Q: What does HSE06 ΔSCF on r2SCAN+rVV10 geometries give for a Cl atom (in BClHO; bonded to B) of the adsorbed product of the step O-BCl2* + H2O → O-BCl(OH)* + HCl (earlier: BCl3 binds at O-H and loses Cl as HCl) on α-cristobalite SiO2(101) surface with 4.9 single silanol groups per nm² (adsorption density 0.61 nm⁻²) (remark: its lab check passed, but had no case like this; the product may have lower forms)?
A: The EB(Cl 2p3/2) (adsorbate-free surface E_vac = 0, calibrated to one experimental line) is 205.79 eV.

Q: What does PBEsol ΔSCF on r2SCAN+rVV10 geometries give for a Cl atom (in C10H10ClHf; bonded to Hf, and to Ru of the surface) of reacted HfCp2Cl2 (split into C10H10ClHf (on Ru) and Cl (on Ru)) on bare (0001)-oriented ruthenium surface (adsorption density 0.99 nm⁻²) (remark: its lab check passed, but had no case like this; other products may be lower)?
A: The Cl 2p3/2 core-level binding energy (CLBE, Fermi-level reference, aligned to one measured peak) is 199.03 eV.

Task: estimate the RPBE ΔSCF on r2SCAN+rVV10 geometries result for a Cl atom (bonded to 3 Mo of the surface) of reacted TaCl5 (split into Cl4Ta (on Mo and O) and Cl (on Mo)) on 0.5 ML O(3-fold hollow)/Mo(110)-(2×1) (adsorption density 0.89 nm⁻²) (remark: its lab check passed, but had no case like this; other products may be lower).
Answer: Cl 2p3/2 core-level binding energy (CLBE, Fermi-level reference, aligned to one measured peak) 198.94 eV

Q: What does HSE06 ΔSCF on r2SCAN+rVV10 geometries give for a Cl atom (in Cl3Zr; bonded to Zr; one of 3 alike) of the adsorbed product of the step Si-H* + ZrCl4 → Si-ZrCl3* + HCl on H–Si(100)(2×1) with one Si–H bond per dimer atom (adsorption density 0.85 nm⁻²) (remark: its lab check passed, but had no case like this; the product may have lower forms)?
A: The EB(Cl 2p3/2) (adsorbate-free surface E_vac = 0, calibrated to one experimental line) is 204.22 eV.

Task: estimate the HSE06 ΔSCF on r2SCAN+rVV10 geometries result for a Cl atom (bonded to Al, and to Al of the surface) of intact adsorbed AlCl3 on a-Al2O3 (7.2 F/nm²) (adsorption density 0.90 nm⁻²) (remark: its lab check passed, but had no case like this; one small patch, and a learned potential made the glass; the surface is metastable, as it has a lower form; a bond of the surface opens).
Answer: EB(Cl 2p3/2) (adsorbate-free surface E_vac = 0, calibrated to one experimental line) 206.16 eV